Computed values

With r2SCAN+rVV10//rev-vdW-DF2, we obtain for IrF6(ads) on F-precovered Ir(211) with an F areal density of 11.0 × 10^14 cm⁻² (surface cell area 1.09 nm²) (remark: a rough estimate, and no saddle; the path's top lies elsewhere) an energy cost of forcing the molecule through the layer, with respect to the gas of 0.05 eV.
Calculations on a lattice S atom given an initial recoil energy in molybdenum disulfide (2H stacking, CN = 3 (Mo), 150-atom cell, 0 K, cell parameters from r2SCAN+rVV10, launched in the [-0.18 -0.82 1 0.12] direction, 50° off the nearest bond, miss distance 0.8 Å from the Mo atom 3.9 Å in front) with r2SCAN molecular dynamics (remark: not checked against measurements; from the kinematics of one head-on collision with a free atom) yield a minimum xenon ion kinetic energy to reach the recoil threshold for any stable defect of 37.6 eV and an E_min of electrons to transfer E_d (any surviving defect) of 273 keV.
With HISS, we obtain for self-trapped holes (a peroxide at charge +2) in amorphous Ga-Zn oxide (Ga:Zn = 2:1) (on atoms within a few Å of an O site at the top of the valence band, originally bonded to Ga at 1.82 Å, Zn at 1.85 Å, Zn at 1.91 Å, Fermi level at the conduction band minimum, against the perfect film) (remark: a learned potential made the glass; not checked against measurements, and a related check on crystals missed; one site in one model) a defect formation energy E^f[X^q] for q = +2 of 5.83 eV.
With r2SCAN with HSE06 band edges, we obtain for an interstitial Co atom in silicon carbodiimide nitride (space group Aea2) (optimal growth conditions for doping, Co at 0 eV on a chemical-potential scale where the pure element is 0) (remark: a lower state may be missing; an unsure finite-size correction; not checked against measurements) an E_f(q = +2, E_F = E_VBM) of -2.00 eV and an E_f(q = -3, E_F = E_VBM) of 15.81 eV.
Calculations on RhO(MeCp) adsorbed on Rh(100) with rev-vdW-DF2 (remark: a bond is so stretched that an adsorbate may be little more than its pieces) yield a net Bader charge of the adsorbate of -0.60 e, a Δφ on adsorption at 1.16 nm² per adsorbate of -0.78 eV and a highest harmonic vibrational frequency of the adsorbate of 3090 1/cm.
Calculations on a Ga atom (bonded to 5 O; to 4 O without the defect; 3.55 Å from the defect) at an O vacancy holding two H (charge 0; as two H on metals; the missing O was bonded to 1 In and 2 Ga; nearest metals Ga at 2.0 Å, In at 2.0 Å, Ga at 2.4 Å, Ga at 3.0 Å and Ga at 3.2 Å) in a-InGaO (In:Ga = 1:5) with LAK on r2SCAN geometries (remark: such values missed their lab check; a learned potential made the glass) yield a ⁷¹Ga C_Q of 11.2 MHz.
Calculations on a surface Si atom (bonded to 3 Co and 3 Si, and to Br of the adsorbate; 0.1 Å below the adsorbate-free surface's top heavy atom; one of 2 alike) beside reacted SiBr4 (split into Br2Si (on Co and Si) and 2 × Br (on Co and Si)) on bare CoSi2(111), ending in a Si-Co-Si trilayer (coverage 0.91 per nm²) with RPBE ΔSCF on r2SCAN+rVV10 geometries (remark: its lab check passed, but had no case like this; other products may be lower) yield a Si 2p3/2 core-level binding energy (CLBE, Fermi-level reference, aligned to one measured peak) of 99.46 eV and a Si 2p3/2 relative binding energy (substrate line set to zero) of -0.04 eV.
With HSE06, we obtain for a Sb atom occupying a Hf lattice site in ordered Hf0.5Zr0.5O2 (space group Pc) (polar orthorhombic phase, Hf and Zr in alternate (001) planes, charge 0, spin 1/2, about C1 symmetry, nucleus: O with 1 Hf at 2.06 Å and 2 Zr at 2.06 to 2.18 Å, 2.59 Å from the atom with the most spin) (remark: this charge is never the stable one) a spin-up minus spin-down p occupation in the atom's PAW sphere of 0.025 electrons.
Calculations on the reaction Mo(CH2CHCHCH2)3* → Mo(CH2CHCHCH2)2(CH2CHCHCH)* + H* on Mo(110) precovered with 11.4 H per nm² (1.75 nm² cell) with RPBE//rev-vdW-DF2 (remark: the barrier may be far too high, as the path may not begin at the reactant's lowest pose; the clean surface was searched harder than the layer) yield a transition-state destabilization relative to the clean surface, both energies referenced to the gas (positive = less stable) of 4.47 eV.
With HSE06 on r2SCAN geometries, we obtain for an O atom (bonded to 2 In and 2 Zn; 3.57 Å from the defect) at interstitial H (charge -1; as H on metal; nearest metals Zn at 1.6 Å, In at 1.8 Å, Zn at 2.4 Å, Zn at 2.9 Å and Zn at 3.1 Å) in a-InZnO (In:Zn = 1:2) (remark: such values missed their lab check; a learned potential made the glass; usually not the lowest form at this charge) an electric quadrupole coupling constant C_Q of the O-17 nucleus of 1.12 MHz.
With HSE06 on r2SCAN geometries, we obtain for a Ga atom (bonded to 5 O; 3.79 Å from the defect) at an O vacancy with one H 4.0 Å away (charge -1; as H on metal; the missing O was bonded to 2 Ga and 2 Zn; the metals nearest to the vacant site are Ga at 1.3 Å, Zn at 1.8 Å, Zn at 2.1 Å, Zn at 3.2 Å and Zn at 3.4 Å) in amorphous Ga-Zn oxide (Ga:Zn = 1:1) (remark: such values missed their lab check; a learned potential made the glass; metals trap two of the electrons) a ⁷¹Ga C_Q of 21.7 MHz.
Calculations on a pair made of an In atom occupying a Ga lattice site and a vacant Ga site in alpha-gallium nitride (charge -2, spin 1/2, about Cs symmetry, nucleus: Ga with 4 N at 1.94 to 1.95 Å, 4.4 Å from the atom with the most spin, mean of 2 alike) with HSE06 yield a ⁶⁹Ga quadrupole coupling constant of 2.47 MHz, a quadrupole asymmetry parameter of 0.45, a spin density integrated over the atom's Voronoi cell of 0.001 electrons, a spin-up minus spin-down p occupation in the atom's PAW sphere of 0.001 electrons and a d-orbital spin population in the atom's PAW sphere of 0.001 electrons.
Calculations on a pair made of a Mg atom occupying a Si lattice site and a Si-on-C antisite defect in 4H-silicon carbide (4H polytype, charge 0, on the Si site with 4 C at 1.88 to 1.89 Å and the C site with 4 Si at 1.89 Å, atom: C with 3 Si at 1.82 to 1.88 Å and 1 Mg at 2.02 Å, 2.0 Å from the defect) with PBEsol ΔSCF on r2SCAN geometries (remark: such values missed their lab check) yield a C 1s BE shift referenced to the same crystallographic site in the pristine host of -0.92 eV and a C 1s BE shift referenced to the mean over C sites in the pristine host of -0.95 eV.
Calculations on the protonolysis reaction Ir(OH)3F3(g) + H2O(g) → Ir(OH)4F2(g) + HF(g) with transition-state theory with Eckart tunneling on PBE0-D3(BJ)//ωB97X-D3(BJ) (remark: the same calculation in ωB97M-V missed its lab check on rates; strong spin-orbit coupling is left out) yield a log10 k_HPL at 100 °C (k in cm³/molecule/s) of -34.0, a log10 k_HPL at 200 °C (k in cm³/molecule/s) of -29.6, a log10 k_HPL at 300 °C (k in cm³/molecule/s) of -26.6 and a log10 k_HPL at 400 °C (k in cm³/molecule/s) of -24.6.
Calculations on HF* dissociation into F* and H* on the Si-terminated ZrSi2 (021) slab, axes labelled so that c < a < b with rev-vdW-DF2 (remark: not checked against measurements) yield an energy of reaction with all species adsorbed separately of -1.60 eV.
Calculations on an O atom (bonded to 3 Ga and 1 Zn; 2.39 Å from the defect) at an O vacancy (charge 0; the missing O was bonded to 3 Ga; nearest metals Ga at 1.5 Å, Ga at 1.6 Å, Ga at 2.8 Å, Ga at 3.1 Å and Ga at 3.7 Å) in a-GaZnO (Ga:Zn = 5:1) with HSE06 on r2SCAN geometries (remark: such values missed their lab check; a learned potential made the glass) yield an electric quadrupole coupling constant C_Q of the O-17 nucleus of 4.94 MHz.
With HSE06-D3(BJ) on r2SCAN+rVV10 geometries, we obtain for a bilayer of α-In2Se3-type Al2Se3 (fourfold side up) on α-In2Se3-type Al2Se3 (fourfold side down) in AbBcA AbCcA stacking (site order: bottom to top, uppercase = anion) (remark: not checked against measurements; sensitive to the layer spacing, which this method didn't relax) an E_rel (reference: AbBcA BcAaB stacking) of 112.57 meV per unit cell.
With DD-PBE0 on HSE06 geometries, we obtain for a pair made of a C atom occupying a N lattice site and a Hf atom occupying an Al lattice site in wurtzite aluminum nitride (space group P6_3mc) (charge -1, spin 1/2, about Cs symmetry, nucleus: Al with 4 N at 1.85 to 1.91 Å, 5.29 Å from the atom with the most spin) a ²⁷Al nuclear quadrupole coupling constant (NQCC) of 2.44 MHz and a spin density integrated over the atom's Voronoi cell of 0.012 electrons.
With PBEsol ΔSCF on r2SCAN geometries, we obtain for a pair made of a B atom occupying a Ge lattice site and a Sb atom occupying a Si lattice site in zinc-blende Si0.5Ge0.5 (space group F-43m) (an ordered alloy, charge 0, atom: Ge with 3 Si at 2.39 to 2.40 Å and 1 Sb at 2.64 Å, 2.6 Å from the defect) (remark: such values missed their lab check; one k-point can split like atoms by about 0.3 eV) a ΔBE(Ge 2p) vs. defect-free bulk of 0.20 eV.
Calculations on splitting of chemisorbed Al(CH2CHCH2)I2 into adsorbed Al(CH2CHCH2)I and an iodine adatom on Al-terminated Ni2Al3(10-11) with r2SCAN+rVV10//rev-vdW-DF2 (remark: the same calculation in rev-vdW-DF2 missed its lab check) yield an activation energy from the adsorbed reactant of 0.44 eV and a transition-state energy referenced to the vapour-phase reactant of -2.94 eV.
Calculations on a Mo atom occupying a Ga lattice site in β-gallium oxide (space group C2/m) (at the Ga site with 6 O neighbors (average distance 2.00 Å), spin moment 1 μB in the +2 charge state and 2 μB in the +1 charge state) with HISS (remark: this method missed its lab check) yield a double donor level (+2/+1) above E_v of 2.38 eV and a double donor level (+2/+1) below E_c of 3.01 eV.
Calculations on N_O in amorphous Ga-Zn oxide (Ga:Zn = 1:2) with HSE06 (remark: a learned potential made the glass; not checked against measurements, and a related check on crystals missed; a single hole may be bound too weakly) yield a std. dev. of the charge-state transition level ε(+1/0) over sites of 0.42 eV, a std. dev. of the charge-state transition level ε(0/-1) over sites of 0.33 eV, a standard deviation over sites of the (+1/0) transition level above the valence band maximum of 0.43 eV and a standard deviation over sites of the (0/-1) transition level above the valence band maximum of 0.36 eV.
Calculations on the removal of one surface atom as GeCl2(g) on Ge(110), with one H on each top Ge atom, after replacing 8.8 H per nm² by Cl (1.36 nm² cell) with RPBE//r2SCAN+rVV10 (remark: not checked against measurements; an upper bound) yield an E_rem, lowest value among the sites found, any ligands sourced from the surface of -0.45 eV.
With PBE0-D3(BJ)/SMD//B3LYP-D4, we obtain for aqueous W-O scission with HCl as the etching species (WO2(OH)-OWO2OH cluster for WO3) (pathway with the new ligand coordinating to the metal first, 3 additional explicit waters, preformed etchant complex at 1 mol/L) (remark: this method missed its lab check; includes the metal's uptake of water; the metal may hold too few waters; forms with a further bridge, which can be much lower, were left out) a ΔG of the reactant complex vs. separated reactants (25 °C) of -17.2 kJ mol⁻¹, a ΔG(INT) relative to isolated reactants (bond unbroken, new metal-bound group other than H₂O, T = 25 °C) of -31.3 kJ mol⁻¹, a Gibbs free energy of TS2 (W–O bond cleavage) relative to the separated reactants at 25 °C of 12.3 kJ mol⁻¹ and a Gibbs free energy of the product complex relative to the separated reactants at 25 °C of -5.0 kJ mol⁻¹.
With r2SCAN+rVV10 on r2SCAN geometries, we obtain for an extra Ir atom in amorphous Ta3N5 (mean over cells' lowest sites) (remark: not checked against measurements; a learned potential made the glass) a transition level (+3/+1) above E_v of 0.98 eV.
Calculations on a Cr atom occupying an Al lattice site in rhombohedral perovskite lanthanum aluminate (total magnetic moment 2 μB for q = +1 and 3 μB for q = 0) with DD-r2SCAN yield a donor level (+1/0) above E_v of 1.60 eV and a donor level (+1/0) below E_c of 4.64 eV.
Calculations on the transition state in the aqueous cleavage of the Sc-O bond of ScCl2(H2O)-OSc(OH)2(H2O) (a cluster model of Sc2O3) by water (3 further explicit waters, in pure water, hydrolysis; at this point: Sc-O breaks) with B3LYP-D4/C-PCM yield an internuclear distance of the scissile Sc–O bond to the leaving group of 3.125 Å and an absolute value of the imaginary frequency of 77 1/cm.
With HSE06, we obtain for a normal Si-Si bond close to the SiO2/Si0.5Ge0.5(001) interface, with the Si0.5Ge0.5 relaxed (0.5 Å into the Si0.5Ge0.5 from interface 1, at a site bonded to 1 Ge + 1 O + 2 Si, Fermi level at the VBM of Si0.5Ge0.5) (remark: one site in one model; not checked against measurements) a formation energy relative to the as-built neutral site at charge 0 of 0.00 eV.
With RPBE, we obtain for silver at the coincidence-lattice interface of molybdenum (110) with the tantalum-terminated (0001) face of WC-type TaN (solute coverage 1 atom per 1.05 nm², 15:14 coincidence cell, 0.4° rotation, TaN strained 1.4% and -0.7%) (remark: the same calculation in r2SCAN missed its lab check; an idealized interface, with no sites tried inside the TaN) a Rice-Wang ΔW_sep per solute, solute retained on the cleaved TaN surface (< 0 embrittling) of -2.04 eV.
Calculations on a surface O atom (bonded to H and 2 La, and to Zr of the adsorbate; level with the adsorbate-free surface's top heavy atom) beside the adsorbed product of the step O-H* + O-Zr(NMe2)3* → (O)2Zr(NMe2)2* + HNMe2 (earlier: Zr(NMe2)4 binds at O-H and loses NMe2 as HNMe2) on hydroxylated (0001) surface of hexagonal La2O3 with 10.0 OH groups per nm² (coverage 0.83 × 10¹⁴ cm⁻²) with HSE06 ΔSCF on r2SCAN+rVV10 geometries (remark: its lab check passed, but had no case like this; one of several forms of this termination; the surface is metastable, as it has a lower form; the product may have lower forms; a little less sure, as it converged slowly) yield an O 1s binding energy (referenced to the vacuum level of the adsorbate-free surface, calibrated to one measured line) of 534.76 eV.
Calculations on a pair made of a N atom occupying an O lattice site and a Ta atom occupying a Zr lattice site in baddeleyite (zirconia) (charge +1, spin 1/2, on the O site with 3 Zr at a mean 2.09 Å, about C1 symmetry, nucleus: Ta with 6 O at 1.93 to 2.20 Å and 1 N at 2.03 Å, part of the defect, 2.03 Å from the atom with the most spin) with DD-PBE0 on HSE06 geometries (remark: transition-metal guests' couplings missed their lab check; this charge is never the stable one; the isotropic part lacks core polarization) yield a tantalum-181 axial hyperfine constant (A∥ − a)/2 of -3.29 MHz.
Calculations on a bilayer of SnSSe (S-Sn-Se from the bottom) in AbC AcB stacking (site order: bottom to top, uppercase = anion) with r2SCAN+rVV10 (remark: not checked against measurements) yield a dipole potential step (upper vacuum relative to lower vacuum) of 555.6 mV and a net number of electrons transferred per unit area from the lower layer to the upper layer of 1.64 ×10¹² cm⁻².